Simulation summary

DFT (PBEsol) run on SrLaNi8B2 [P6/mmm], (11-22) surface, no spin finished: surface energy = 1.8 J/m2